C18H38N4O7 (C2) by r2SCAN+rVV10 -> elastic constant (C44) 5.2 GPa, elastic constant (C55) 9.8 GPa, elastic constant (C66) 4.1 GPa, elastic constant (C15) -2.0 GPa, elastic constant (C25) -1.6 GPa, elastic constant (C35) -1.9 GPa
LuNiAl4 (Cmcm) by DFT (r2SCAN) -> elastic constant (C11) 192 GPa, elastic constant (C12) 47.7 GPa, elastic constant (C13) 82.3 GPa, elastic constant (C22) 218 GPa, elastic constant (C23) 63.8 GPa, elastic constant (C33) 149 GPa
PtGe2 (P21/c) by DFT (r2SCAN) -> elastic constant (C44) 33.9 GPa, elastic constant (C55) 33.9 GPa, elastic constant (C66) 55.1 GPa, elastic constant (C15) 11.6 GPa, elastic constant (C25) -15.9 GPa, elastic constant (C35) -23.0 GPa
YbAg2 (Imma) by DFT (r2SCAN) -> elastic constant (C44) 17.9 GPa, elastic constant (C55) 23.7 GPa, elastic constant (C66) 18.6 GPa
rammelsbergite (NiAs2) (Pnnm) by DFT (r2SCAN) -> elastic constant (C11) 182 GPa, elastic constant (C12) 64.1 GPa, elastic constant (C13) 119 GPa, elastic constant (C22) 274 GPa, elastic constant (C23) 57.1 GPa, elastic constant (C33) 186 GPa
C5H3CdN5O2 (P21/c) by r2SCAN+rVV10 -> elastic constant (C44) 6.2 GPa, elastic constant (C55) 1.7 GPa, elastic constant (C66) 6.9 GPa, elastic constant (C15) -1.9 GPa, elastic constant (C25) -0.9 GPa, elastic constant (C35) 1.5 GPa
Sc2Ag2In (P4/mbm) by DFT (r2SCAN) -> elastic constant (C11) 137 GPa, elastic constant (C12) 62.9 GPa, elastic constant (C13) 68.2 GPa, elastic constant (C33) 102 GPa, elastic constant (C44) 49.8 GPa, elastic constant (C66) 40.6 GPa
C12H8O4 (P-1) by r2SCAN+rVV10 -> elastic constant (C45) -23.2 GPa, elastic constant (C46) 12.0 GPa, elastic constant (C56) -4.8 GPa
Al(SO4)(OH) (C2/c) by DFT (r2SCAN) -> elastic constant (C44) 45.0 GPa, elastic constant (C55) 89.0 GPa, elastic constant (C66) 51.8 GPa, elastic constant (C15) 17.3 GPa, elastic constant (C25) -12.5 GPa, elastic constant (C35) -22.3 GPa
Al2SeO6 (Pnnm) by DFT (r2SCAN) -> elastic constant (C44) 138 GPa, elastic constant (C55) 120 GPa, elastic constant (C66) 100 GPa
Y2Ag2Al3 (C2/m) by DFT (r2SCAN) -> elastic constant (C44) 66.9 GPa, elastic constant (C55) 44.5 GPa, elastic constant (C66) 51.9 GPa, elastic constant (C15) 2.2 GPa, elastic constant (C25) -3.6 GPa, elastic constant (C35) -2.7 GPa
SrCaPtAg (Amm2) by DFT (r2SCAN) -> elastic constant (C44) 20.8 GPa, elastic constant (C55) 26.9 GPa, elastic constant (C66) 28.1 GPa
Ag2BiAlS4 (Pmn21) by DFT (r2SCAN) -> elastic constant (C44) 6.3 GPa, elastic constant (C55) 13.8 GPa, elastic constant (C66) 13.2 GPa
K2SmMoO4(PO4) (Ibca) by DFT (r2SCAN) -> elastic constant (C44) 16.2 GPa, elastic constant (C55) 8.4 GPa, elastic constant (C66) 25.7 GPa
LaY4Mg5 (P4/mmm) by DFT (r2SCAN) -> elastic constant (C11) 51.9 GPa, elastic constant (C12) 33.5 GPa, elastic constant (C13) 36.5 GPa, elastic constant (C33) 51.8 GPa, elastic constant (C44) 40.0 GPa, elastic constant (C66) 41.7 GPa
Ta3RuAl2C (Fd-3m) by DFT (r2SCAN) -> elastic constant (C11) 467 GPa, elastic constant (C12) 131 GPa, elastic constant (C44) 157 GPa
Na2MnCl4 (Pbam) by r2SCAN+U -> elastic constant (C44) 17.4 GPa, elastic constant (C55) 10.8 GPa, elastic constant (C66) 14.2 GPa
CrTaO4 (C2/m) by r2SCAN+U -> elastic constant (C44) 50.8 GPa, elastic constant (C55) 55.9 GPa, elastic constant (C66) 55.9 GPa, elastic constant (C15) -2.7 GPa, elastic constant (C25) -7.2 GPa, elastic constant (C35) 7.5 GPa
BaGe2S5 (Fd-3m) by r2SCAN+rVV10 -> elastic constant (C11) 64.9 GPa, elastic constant (C12) 18.4 GPa, elastic constant (C44) 12.5 GPa
MgTi8O16 (P1) by r2SCAN+U -> elastic constant (C11) 279 GPa, elastic constant (C12) 103 GPa, elastic constant (C13) 126 GPa, elastic constant (C22) 264 GPa, elastic constant (C23) 126 GPa, elastic constant (C33) 253 GPa
BaPd2Sn2 (C2/m) by DFT (r2SCAN) (remark: elastically unstable) -> elastic constant (C44) 23.2 GPa, elastic constant (C55) 27.2 GPa, elastic constant (C66) 4.8 GPa, elastic constant (C15) -11.4 GPa, elastic constant (C25) 5.0 GPa, elastic constant (C35) -11.7 GPa
V3Cu2 (I4/mmm) by DFT (r2SCAN) -> elastic constant (C11) 216 GPa, elastic constant (C12) 146 GPa, elastic constant (C13) 101 GPa, elastic constant (C33) 252 GPa, elastic constant (C44) 75.0 GPa, elastic constant (C66) 106 GPa
Pt7InSi2 (I4/mmm) by DFT (r2SCAN) -> elastic constant (C11) 305 GPa, elastic constant (C12) 207 GPa, elastic constant (C13) 165 GPa, elastic constant (C33) 322 GPa, elastic constant (C44) 54.9 GPa, elastic constant (C66) 127 GPa
Cu2Ge(PO4)2(OH)2·4H2O (P21/c) by DFT (r2SCAN) -> elastic constant (C44) 33.4 GPa, elastic constant (C55) 35.1 GPa, elastic constant (C66) 18.1 GPa, elastic constant (C15) 8.8 GPa, elastic constant (C25) 5.6 GPa, elastic constant (C35) -2.4 GPa